We ran HSE06+D3 on VSe2 (space group R3m) and found that its maximum site-projected spin moment is 1.246 Bohr magnetons.

When CuPtF6 (space group P-1) is calculated with vdW-DF, the maximum site-projected spin moment is 0.638 Bohr magnetons.

We ran HSEsol on the (100) surface of AmOCl (space group P4/nmm) (9.9 Å film) and found that its maximum site-projected spin moment is 5.389 Bohr magnetons.

We ran TASK on NiSe2O5 (space group C2/c) and found that its maximum site-projected spin moment is 1.737 Bohr magnetons.